DFT results

beta-silicon nitride, B_Si-C_N, net charge +2, on the nitrogen lattice site with 3 N–Si bonds of 1.73 Å by r²SCAN → atoms-in-molecules (AIM) charge of one nitrogen atom 1.9 Å from the defect's center -2.26 e, atoms-in-molecules (AIM) charge of one nitrogen atom 2.0 Å from the defect's center -2.26 e, atoms-in-molecules (AIM) charge of one nitrogen atom 2.2 Å from the defect's center -1.79 e, atoms-in-molecules (AIM) charge of one nitrogen atom 2.3 Å from the defect's center -2.26 e, atoms-in-molecules (AIM) charge of one silicon atom 2.5 Å from the defect's center 3.01 e, atoms-in-molecules (AIM) charge of one silicon atom 2.7 Å from the defect's center 3.02 e
wurtzite aluminum nitride, Sn_Al, q = -1 by r²SCAN → N Bader charge averaged over 3 atoms located 2.2 Å from the center of the defect -2.20 e, atoms-in-molecules (AIM) charge of one nitrogen atom 2.7 Å from the defect's center -2.38 e, Al Bader charge averaged over 9 atoms located 3.1 Å from the center of the defect 2.40 e, atoms-in-molecules (AIM) charge of one nitrogen atom 3.2 Å from the defect's center -2.40 e, atoms-in-molecules (AIM) charge of one aluminum atom 3.3 Å from the defect's center 2.40 e, atoms-in-molecules (AIM) charge of one aluminum atom 4.7 Å from the defect's center 2.42 e
wurtzite gallium nitride (space group P6_3mc), Ge_Ga-N_i, charge 0, atom: N with 1 N at 1.43 Å and 2 Ga at 1.84 Å, part of the defect by r²SCAN → QTAIM atomic charge of N in the ground state -1.11 e, defect-induced change in the Bader charge on nitrogen 0.50 e
α-cristobalite SiO2(101) with 4.9 single silanols per nm², N atom (in C7H12HfNO2; bonded to 2 C and Hf; accepting an H bond from O) of the adsorbed product of the step O-Hf(C5H5)(NMe2)2* + H2O2 → O-Hf(C5H5)(NMe2)(OOH)* + HNMe2 (earlier: HfCp(NMe2)3 binds at O-H and loses NMe2 as HNMe2), coverage 0.61 per nm² by r2SCAN on r2SCAN+rVV10 geometries (remark: the product may have lower forms) → atoms-in-molecules (AIM) charge on N in the ground state -1.30 e, QTAIM charge of N in the presence of the core hole, including the hole's charge -1.20 e, screening electrons gained by the adsorbate with the core hole (Bader count, which overstates charge transfer) 0.14